crystal	space group	method	net magnetic moment μ [μB/atom]
Co2AgNi6Cu6	Fmm2	r2SCAN	0.50